Simulation summary

## Co in place of one Cu atom 2.1 Å below the Cu(111) surface
r2SCAN+rVV10 on rescaled rev-vdW-DF2 geometries results
remark: the same calculation in rev-vdW-DF2 missed its lab check on pure metals; its moment differs between functionals, so its structure may too; a lower magnetic state may have been missed
substitution energy relative to bulk Cu and ferromagnetic bulk Co: 0.54 eV

## all-amorphous Al2O3-on-InGaZnO4 stack, Ga atom (bonded to 4 O at 1.82 to 1.90 Å; 3.4 Å from the defect's centre; 1.2 Å into the amorphous InGaZnO4 from the interface) at an O vacancy with added H (charge +3; 0.4 Å into the amorphous InGaZnO4 from the interface) in a stack
DFT-HSE06 results
remark: one small model of the interface; includes a wider rearrangement of the stack; an unsure alignment; atoms move off their sites; the passivant doesn't stay bonded at the defect
ground-state Ga partial charge from intrinsic atomic orbitals: 1.09 e

## low-density amorphous InGaZnO4 (4.75 g/cm³), In atom (neighbours O at 2.10, 2.10, 2.22, 2.23, 2.23 and 2.24 Å; nearest metal Ga at 3.02 Å; 5.2 Å from the defect) at an O vacancy holding one H (charge 0; as H on metal; the missing O was bonded to 1 In, 1 Ga and 1 Zn; nearest metals In at 2.1 Å, Zn at 2.1 Å, Ga at 3.0 Å, Ga at 3.5 Å and Zn at 3.7 Å)
DFT-r2SCAN results
remark: a learned potential made the glass; this form is never the stable one in HSE06
s-like net spin within the atom's PAW radius: 0.002 electrons
atomic p spin population (PAW sphere): 0.002 electrons
spin-up minus spin-down d occupation in the atom's PAW sphere: 0.001 electrons

## pristine Au(111), ordered monolayer of the phosphonic acid C6H7O3P (R-PO(OH)2 → RPO3* + H2, R = phenyl)
optB88-vdW on rev-vdW-DF2 geometries results
remark: this kind of calculation missed its lab check; without the herringbone reconstruction
coverage Γ of lowest E per molecule (tested at 3.43, 3.92 and 4.58): 4.58 molecules/nm²

## one Br atom on free-standing graphene with a six-atom hole (one ring) whose 6 rim atoms each carry one H
HSE06-D3(BJ) on r2SCAN+rVV10 geometries results
remark: barely checked against measurements
adsorption energy E_ads at the most favourable site (referenced to the free atom, positive means bound): 1.12 eV
E_ads(½ Br2) at the deepest site: 0.03 eV
ΔE_trap at the deepest site (relative to a pristine-sheet adatom, negative if trapped): -0.54 eV

## bare m-HfO2(-111), band of the Hf-O stretch of O bonded to Hf and Mo (mixed with the Mo-O stretch of O bonded to three Hf and Mo; Hf-O stretch of O bonded to two Hf and Mo; one mode per cell) at the reacting site after the step MoO2Cl2 → MoO2Cl* + Cl*, 1.3 nm² cell
r2SCAN+rVV10 results
remark: not checked against measurements; the product may have lower forms
integrated IR absorption intensity per cell, polarised along the surface normal: 28 km/mol

## hydroxylated w-ZnO(0001) with a bridging OH coverage of 5.6 nm⁻², O atom (in OH; bonded to H, and to 3 Zn of the surface) of reacted HCOOH (split into OH (on Zn) and CHO (on O and Zn)), coverage 0.92 per nm²
HSE06 ΔSCF on r2SCAN+rVV10 geometries results
remark: the slab has an unscreened polarization field; the slab's own field lowers the top's lines by roughly 0.2 eV against the substrate's; other products may be lower
EB(O 1s) (adsorbate-free surface E_vac = 0, calibrated to one experimental line): 534.39 eV
oxygen 1s core-electron binding energy shift (ΔCEBE) from the same level in the substrate: 1.28 eV

## gas-phase reaction Ta(CH3)3Cl2 + HBr → Ta(CH3)3BrCl + HCl
ωB97X-D3(BJ) results
change in entropy from reactants to products at 298 K and 1 bar: 5.1 J/(mol K)
reaction zero-point energy change ΔE_ZPE: 0.7 kJ mol⁻¹

## m-ZrO2, complex formed by an O vacancy defect and Ga incorporated on the Zr sublattice, charge -3, on the O site with 3 Zr at 2.05 to 2.16 Å, atom: O with 1 Ga at 1.89 Å and 2 Zr at 2.07 to 2.16 Å, 1.9 Å from the defect
r2SCAN ΔSCF results
remark: such values missed their lab check
O 1s BE shift referenced to the same crystallographic site in the pristine host: -0.49 eV
O 1s BE shift referenced to the mean over O sites in the pristine host: -0.71 eV
initial-state contribution to the O 1s core-level shift relative to the same site in the perfect crystal: -0.37 eV
core-hole screening component of the oxygen 1s XPS chemical shift vs. the same crystallographic site in the defect-free crystal: -0.12 eV

## beta-Si3N4, complex formed by O incorporated on the N sublattice and B incorporated on the Si sublattice, on the N site with 3 Si neighbours at a mean 1.73 Å, net spin 0 μB at charge 0 and 1 μB at charge -1
DFT-HSE06 results
remark: one charge is never the lowest (negative U); from an extrapolated curve; such values missed their lab check
reorganization energy in charge state -1, from the optimized geometry of charge state 0: 0.76 eV
SHR in charge state -1, from the geometry of charge state 0: 10

## Ga2O3 with an amorphous structure, O atom (bonded to 3 Ga; 3.45 Å from the defect) at an O vacancy (charge 0; the missing O was bonded to 3 Ga; nearest metals Ga at 1.7 Å, Ga at 1.7 Å, Ga at 2.1 Å, Ga at 3.1 Å and Ga at 3.2 Å)
DFT-r2SCAN results
remark: such values missed their lab check; a learned potential made the glass
nuclear quadrupole coupling constant C_Q of ¹⁷O: 5.57 MHz
electric field gradient asymmetry parameter: 0.21

## O vacancy close to the o-Hf0.5Zr0.5O2(100)/a-Al2O3 heterointerface, 0.1 Å into the amorphous Al2O3 from interface 2, at a site bonded to 2 Al + 1 Hf + 1 Zr
DFT-HSE06 results
remark: one site in one model; a broken-symmetry spin state
total spin magnetisation in charge state -2: 0.00 μB
shortest Al···Al separation across the vacancy, charge state -2: 2.90 Å
Hirshfeld spin population of the most spin-polarized atom, Zr, charge state -2: -0.30 μB